r2SCAN+rVV10 run on WO3 in non-crystalline form, one Ar atom, min.-energy site, 1 cell, d(center–nearest atom) = 3.2 Å in pristine glass, min. contact d(Ar···O) = 3.26 Å (remark: not checked against measurements; a learned potential made the glass; bonds of the glass change; its cells are open ones, with large voids; counted from a lower form of the glass) finished: E_sol (vs. free gas, < 0 if bound) = -0.25 eV, ZPE correction to the solution energy = 0.01 eV
RPBE on r2SCAN geometries run on platinum dialuminide in Fm-3m, Al-site In, chemical potentials bounded by the elemental phases or spontaneous vacancy formation, competing compounds not considered (remark: not checked against measurements) finished: solution energy of In under Pt-rich conditions, relative to bulk In = -0.32 eV, solution energy of In under Al-rich conditions, relative to bulk In = 0.99 eV
RPBE on rescaled r2SCAN geometries run on TiTaN2 (titanium tantalum nitride) in I41/amd, O interstitial, most stable site, O next to 2 Ti and 2 Ta and 4 N, O taken from H2O with release of H2 (remark: not checked against measurements; the real crystal is probably full of vacancies, unlike this ideal one) finished: solution energy E_sol excluding zero-point energy = 3.77 eV, zero-point-corrected dissolution energy (zero-point term from r²SCAN) = 3.60 eV
PBEsol on rescaled r2SCAN geometries run on titanium monocarbide in Fm-3m, F interstitial, most stable configuration, F on the site of a displaced C atom, 6 Ti and 1 C neighboring F, host C left off lattice positions, relative to F2 gas (remark: not checked against measurements) finished: solution energy E_sol excluding zero-point energy = -0.81 eV, zero-point-corrected dissolution energy (zero-point term from r²SCAN) = -0.78 eV
PBEsol on r2SCAN geometries run on nickel monosilicide in Pnma, Si-site Bi, chemical potentials bounded by the elemental phases or spontaneous vacancy formation, competing compounds not considered (remark: not checked against measurements) finished: solution energy of Bi under Ni-rich conditions, relative to bulk Bi = 1.76 eV, solution energy of Bi under Si-rich conditions, relative to bulk Bi = 2.94 eV
PBEsol on r2SCAN geometries run on diniobium nitride in P-31m, Nb-site Y (remark: not checked against measurements) finished: dissolution energy of Y with elemental bulk Y and Nb as reference states = 0.54 eV
RPBE on r2SCAN geometries run on vanadium aluminum carbide in P63/mmc, vanadium-site Zn (remark: not checked against measurements) finished: dissolution energy of Zn with elemental bulk Zn and V as reference states = 2.68 eV
PBEsol on rescaled r2SCAN geometries run on tantalum metal in Im-3m, P interstitial, most favorable site, P 6-fold coordinated to Ta, μ_P referenced to PH3 consumed and H2 formed (remark: not checked against measurements) finished: solution energy E_sol excluding zero-point energy = 0.44 eV, zero-point-corrected dissolution energy (zero-point term from r²SCAN) = 0.29 eV
optB86b-vdW on r2SCAN geometries run on WSi2 in I4/mmm, Cd on Si's site, rich limits set by the pure elements or spontaneous vacancies, ignoring other compounds (remark: not checked against measurements; may not be converged with the cell's size) finished: solution energy of Cd under W-rich conditions, relative to bulk Cd = 2.03 eV, solution energy of Cd under Si-rich conditions, relative to bulk Cd = 2.49 eV
RPBE on rescaled r2SCAN geometries run on VSi2 in P6222, N trapped at a vacancy of V, N next to 4 Si, including the vacancy's formation, N taken from N2 gas, removed V referred to the pure element (remark: not checked against measurements) finished: solution energy E_sol excluding zero-point energy = 4.39 eV, zero-point-corrected dissolution energy (zero-point term from r²SCAN) = 4.40 eV
r2SCAN run on vanadium mononitride in P-6m2, vanadium-site In (remark: not checked against measurements; a structure wasn't relaxed in its final electronic state) finished: dissolution energy of In with elemental bulk In and V as reference states = 6.81 eV
r2SCAN run on tantalum hemicarbide in P-3m1, Ru interstitial (remark: not checked against measurements) finished: heat of solution of Ru from bulk ruthenium = 6.02 eV
PBEsol on r2SCAN geometries run on titanium monosilicide in Pnma, Ti-site Ru, chemical potentials bounded by the elemental phases or spontaneous vacancy formation, competing compounds not considered (remark: not checked against measurements) finished: solution energy of Ru under Ti-rich conditions, relative to bulk Ru = 1.53 eV, solution energy of Ru under Si-rich conditions, relative to bulk Ru = -0.18 eV
RPBE on r2SCAN geometries run on intermetallic RuTi in Pm-3m, Ru-site Cd (remark: not checked against measurements) finished: dissolution energy of Cd with elemental bulk Cd and Ru as reference states = 2.56 eV
r2SCAN+rVV10 on r2SCAN geometries run on added Ge atom in a-AlN, charge q = +2, EF − E_VBM = Eg/2, mean of the per-cell minimum-energy sites (remark: not checked against measurements; a learned potential made the glass) finished: insertion energy relative to bulk Ge = 2.23 eV, incorporation energy relative to an isolated Ge atom = -1.82 eV
PBEsol on r2SCAN geometries run on NiSi2 in Fm-3m, Cr on Si's site, rich limits set by the pure elements or spontaneous vacancies, ignoring other compounds (remark: not checked against measurements) finished: solution energy of Cr under Ni-rich conditions, relative to bulk Cr = 0.00 eV, solution energy of Cr under Si-rich conditions, relative to bulk Cr = 0.68 eV
optB86b-vdW on r2SCAN geometries run on tungsten mononitride in Pm-3m, Pt interstitial (remark: not checked against measurements; it pushes an atom of W off its site) finished: heat of solution of Pt from bulk platinum = 3.66 eV
r2SCAN+rVV10 on r2SCAN geometries run on added W atom in a-HfO2, charge q = +4, EF − E_VBM = Eg/2, mean of the per-cell minimum-energy sites (remark: not checked against measurements; a learned potential made the glass) finished: insertion energy relative to bulk W = 1.27 eV, incorporation energy relative to an isolated W atom = -7.08 eV
PBEsol on rescaled r2SCAN geometries run on dimolybdenum carbide in Pbcn, B interstitial, lowest-energy site, B coordinated by 6 Mo and 2 C, referenced to α-rhombohedral B (remark: not checked against measurements) finished: solution energy E_sol excluding zero-point energy = 0.67 eV
r2SCAN+rVV10 on rescaled r2SCAN geometries run on niobium metal in Im-3m, Cl interstitial, most favorable position, Cl 6-fold coordinated by Nb, with respect to Cl in gaseous Cl2 (remark: not checked against measurements) finished: solution energy E_sol excluding zero-point energy = 0.52 eV, zero-point-corrected dissolution energy (zero-point term from r²SCAN) = 0.57 eV
DD-PBE0 on r2SCAN geometries run on an extra Nb atom in amorphous Si3N4, charge +1, Fermi level at mid-gap, mean over cells' lowest sites (remark: not checked against measurements; a learned potential made the glass; the guest binds to a flaw of the glass in some cells) finished: incorporation energy relative to an isolated Nb atom = -5.21 eV
optB86b-vdW on r2SCAN geometries run on Pd2Si in P-62m, Be on Pd's site, the lowest of the inequivalent sites (remark: not checked against measurements) finished: dissolution energy of Be with elemental bulk Be and Pd as reference states = 1.11 eV
optB86b-vdW on r2SCAN geometries run on tantalum mononitride in P-6m2, Ta-site Zn (remark: not checked against measurements) finished: dissolution energy of Zn with elemental bulk Zn and Ta as reference states = 4.07 eV
r2SCAN run on one W interstitial in FSG (SiOF) with 7% F, charge q = +2, EF − E_VBM = Eg/2, mean of the per-cell minimum-energy sites (remark: not checked against measurements; the glass is a bond-switching model) finished: insertion energy relative to bulk W = 7.17 eV, incorporation energy relative to an isolated W atom = -0.76 eV
PBEsol on r2SCAN geometries run on niobium trialuminide in I4/mmm, Al-site Pd, most favorable crystallographically distinct site (remark: not checked against measurements) finished: dissolution energy of Pd with elemental bulk Pd and Al as reference states = -0.27 eV
HSE06 on r2SCAN geometries run on added Ir atom in a-Y2O3, for q = 0, averaged over cells with only the lowest-energy site of each counted (remark: not checked against measurements; a learned potential made the glass) finished: incorporation energy relative to an isolated Ir atom = -3.82 eV
RPBE on r2SCAN geometries run on MoN in Pnma, V on Mo's site (remark: not checked against measurements; the perfect host can distort, which makes this less sure) finished: dissolution energy of V with elemental bulk V and Mo as reference states = -1.25 eV
r2SCAN+rVV10 on rescaled r2SCAN geometries run on molybdenum phosphide in P-6m2, N trapped at a vacancy of Mo, N coordinated by 3 P and 1 Mo, vacancy formation energy included, N from NH3 releasing H2, removed Mo referenced to elemental Mo (remark: not checked against measurements) finished: solution energy E_sol excluding zero-point energy = 4.86 eV, zero-point-corrected dissolution energy (zero-point term from r²SCAN) = 4.44 eV
optB86b-vdW on r2SCAN geometries run on intermetallic OsAl in Pm-3m, Al-site Ti, chemical potentials bounded by the elemental phases or spontaneous vacancy formation, competing compounds not considered (remark: not checked against measurements) finished: solution energy of Ti under Os-rich conditions, relative to bulk Ti = -1.67 eV, solution energy of Ti under Al-rich conditions, relative to bulk Ti = -0.93 eV
HSE06 on r2SCAN geometries run on an extra Mo atom in amorphous SiOₓ with x = 1.75, charge 0, mean over cells' lowest sites (remark: not checked against measurements; the glass is a bond-switching model) finished: incorporation energy relative to an isolated Mo atom = -0.83 eV
r2SCAN run on amorphous W36Si14N50 with one added V atom, atom relaxed after insertion at the largest voids, unweighted mean over sites (remark: not checked against measurements; a learned potential made the glass; the glass settled further at some sites) finished: insertion energy relative to bulk V = -0.99 eV
r2SCAN run on added Rh atom in a-TiO2, charge q = +3, EF − E_VBM = Eg/2, mean of the per-cell minimum-energy sites (remark: not checked against measurements; a learned potential made the glass) finished: insertion energy relative to bulk Rh = -0.59 eV, incorporation energy relative to an isolated Rh atom = -6.00 eV